{"compound": "a-InGaZnO4 model prepared by cooling at 270 K/ps", "system": "O atom (neighbours Ga at 1.80 Å (which has 4 O), Zn at 2.00 Å (5 O), In at 2.11 Å (6 O)), defect-free, quenched sample 7, 1 eV broadening, energy scale calibrated to ZnO's measured peak", "method": "r2SCAN with half a core hole", "remark": "such values missed their lab check; a learned potential made the glass", "oxygen K-edge XAS onset (0.25 Mb cross-section threshold) [eV]": 531.74, "normalized first moment of the O K-edge XAS spectrum over 528–548 eV [eV]": 538.67, "E_peak (O K-edge XAS, peak 1 of 3) [eV]": 534.6, "hν at the 2nd of 3 O K-edge absorption maxima [eV]": 538.4, "energy of the 3rd of 3 absorption maxima at the oxygen K edge [eV]": 541.7}
{"compound": "a-InGaZnO (In:Ga:Zn = 2:3:1)", "system": "O atom (neighbours Ga at 1.82 Å (which has 4 O), Ga at 1.86 Å (4 O), Zn at 1.91 Å (3 O); 3.62 Å from the defect) at an O vacancy (charge 0; the missing O was bonded to 2 Ga and 1 Zn; nearest metals Ga at 0.9 Å, Ga at 2.0 Å, Zn at 2.2 Å, Zn at 2.9 Å and Ga at 3.2 Å), 1 eV broadening, energy scale calibrated to ZnO's measured peak", "method": "LAK with a full core hole on r2SCAN geometries", "remark": "such values missed their lab check; a learned potential made the glass; includes a lasting rearrangement of the glass", "oxygen K-edge XAS onset (0.25 Mb cross-section threshold) [eV]": 532.95, "normalized first moment of the O K-edge XAS spectrum over 528–548 eV [eV]": 538.64, "E_peak (O K-edge XAS, peak 1 of 2) [eV]": 535.7, "hν at the 2nd of 2 O K-edge absorption maxima [eV]": 542.6}
{"compound": "a-InGaO (In:Ga = 1:2)", "system": "O atom (neighbours Ga at 1.82 Å (which has 5 O), Ga at 1.97 Å (5 O), In at 2.09 Å (5 O)), defect-free, quenched sample 5, 1 eV broadening, energy scale calibrated to ZnO's measured peak", "method": "LAK with a full core hole on r2SCAN geometries", "remark": "such values missed their lab check; a learned potential made the glass", "oxygen K-edge XAS onset (0.25 Mb cross-section threshold) [eV]": 531.68, "normalized first moment of the O K-edge XAS spectrum over 528–548 eV [eV]": 539.12, "E_peak (O K-edge XAS, peak 1 of 2) [eV]": 536.1, "hν at the 2nd of 2 O K-edge absorption maxima [eV]": 538.8}
{"compound": "amorphous In-Ga oxide (In:Ga = 2:1)", "system": "O atom (of a hydroxyl; neighbours In at 2.03 Å (which has 4 O), In at 2.17 Å (6 O); H at 0.969 Å; 0.97 Å from the defect) at interstitial H (charge +1; as a hydroxyl; nearest metals In at 2.4 Å, In at 2.4 Å, In at 3.0 Å, Ga at 3.1 Å and Ga at 3.1 Å), 1 eV broadening, energy scale calibrated to ZnO's measured peak", "method": "r2SCAN with half a core hole", "remark": "such values missed their lab check; a learned potential made the glass", "oxygen K-edge XAS onset (0.25 Mb cross-section threshold) [eV]": 532.82, "normalized first moment of the O K-edge XAS spectrum over 528–548 eV [eV]": 540.16, "E_peak (O K-edge XAS, peak 1 of 3) [eV]": 536.2, "hν at the 2nd of 3 O K-edge absorption maxima [eV]": 540.1, "energy of the 3rd of 3 absorption maxima at the oxygen K edge [eV]": 546.3}
{"compound": "a-InZnO (In:Zn = 2:1)", "system": "O atom (neighbours In at 2.08 Å (which has 5 O), In at 2.12 Å (6 O), In at 2.18 Å (6 O)), defect-free, quenched sample 8, 1 eV broadening, energy scale calibrated to ZnO's measured peak", "method": "r2SCAN with a full core hole", "remark": "such values missed their lab check; a learned potential made the glass", "oxygen K-edge XAS onset (0.25 Mb cross-section threshold) [eV]": 531.27, "normalized first moment of the O K-edge XAS spectrum over 528–548 eV [eV]": 538.15, "E_peak (O K-edge XAS, peak 1 of 2) [eV]": 533.3, "hν at the 2nd of 2 O K-edge absorption maxima [eV]": 538.1}
{"compound": "a-InGaO (In:Ga = 1:1)", "system": "O atom (neighbours Ga at 1.81 Å (which has 4 O), In at 2.07 Å (6 O), In at 2.17 Å (5 O)), defect-free, quenched sample 5, 1 eV broadening, energy scale calibrated to ZnO's measured peak", "method": "r2SCAN with half a core hole", "remark": "such values missed their lab check; a learned potential made the glass", "oxygen K-edge XAS onset (0.25 Mb cross-section threshold) [eV]": 531.87, "normalized first moment of the O K-edge XAS spectrum over 528–548 eV [eV]": 538.89, "E_peak (O K-edge XAS, peak 1 of 3) [eV]": 535.5, "hν at the 2nd of 3 O K-edge absorption maxima [eV]": 538.6, "energy of the 3rd of 3 absorption maxima at the oxygen K edge [eV]": 541.8}
{"compound": "a-InGaO (In:Ga = 1:5)", "system": "O atom (neighbours Ga at 1.85 Å (which has 4 O), Ga at 1.89 Å (4 O), Ga at 1.89 Å (4 O)), defect-free, quenched sample 4, 1 eV broadening, energy scale calibrated to ZnO's measured peak", "method": "r2SCAN with a full core hole", "remark": "such values missed their lab check; a learned potential made the glass", "oxygen K-edge XAS onset (0.25 Mb cross-section threshold) [eV]": 533.06, "normalized first moment of the O K-edge XAS spectrum over 528–548 eV [eV]": 538.89, "E_peak (O K-edge XAS, peak 1 of 3) [eV]": 534.6, "hν at the 2nd of 3 O K-edge absorption maxima [eV]": 540.2, "energy of the 3rd of 3 absorption maxima at the oxygen K edge [eV]": 546.0}